DFT results

[DD-PBE0 on HSE06 geometries] zincblende Si₀.₅Ge₀.₅, vanadium replacing Si, an ordered alloy, charge -1, spin 1, about Td symmetry, nucleus: V with 4 Ge at 2.47 Å, part of the defect and with the most spin (remark: not checked against measurements): quadrupole coupling eQVzz/h of ⁵¹V = 0.00 MHz
[PBEsol on HSE06 geometries] 4H-SiC, S replacing C complexed with vanadium replacing Si, 4H polytype, charge +2, spin 1/2, on the quasi-cubic site of C and the quasi-cubic site of Si, about Cs symmetry, nucleus: V with 4 C at 1.88 to 2.33 Å, 1 S at 2.38 Å and 1 Si at 2.61 Å, part of the defect and with the most spin (remark: not checked against measurements): quadrupole coupling eQVzz/h of ⁵¹V = 6.25 MHz